Calculated properties

When W2Re2SSe7 (space group P3m1, #156) is calculated with MS2, the density of states within about 0.4 eV of the Fermi level is 0.526 states/eV per atom.